When Al2 In1 Zn2 (space group I4/mmm, No. 139) is calculated with PET-OMat-S (machine-learned potential), the bulk modulus B is 55 GPa. We ran PBEsol on Mg2 Pd4 Sn3 (space group C2/m, No. 12) and found that its bulk modulus B is 108 GPa. When TaNb3Au8 (space group Immm) is calculated with r2SCAN, the bulk modulus B is 199 GPa. We ran PBEsol on Ag3 Hf2 Pt2 Sc1 (space group Amm2, No. 38) and found that its bulk modulus B is 132 GPa.